iron(III) oxide (C2/m) by r2SCAN+U+rVV10 => density 4.89 g/cm³, energy above competing phases 55 meV/atom [lab value: Fe2O3 (hematite, R-3c): density 5.26 g/cm³ (specific gravity)]
AuSbTe3 (P21/m) by r2SCAN+rVV10 => volume 27.9 Å³ per atom
LaCmAu2 (Fm-3m) by r²SCAN => largest atomic moment 7.00 μB, magnetisation 0.00 T, size of the spin polarisation at Fermi level 0.00 %, lead of parallel spins over the best other order -22 meV per magnetic atom
Sm4EuNi3C (Cmcm) by r²SCAN (remark: 4f moments left out) => largest atomic moment 7.35 μB, magnetisation 0.00 T, size of the spin polarisation at Fermi level 0.00 %, lead of parallel spins over the best other order -17 meV per magnetic atom